First-principles data

At the HSE06 hybrid DFT level, substitutional chromium on the aluminum site in AlN (charge-neutral, N↑ − N↓ = 3) (remark: from a small supercell, whose images affect the defect strongly) shows a Cr–N interatomic distance (2 closest N neighbours) of 1.95 angstrom, a Cr–N distance (3rd nearest N atom) of 1.97 angstrom and a distance between Cr and its 4th closest N neighbour of 1.97 angstrom.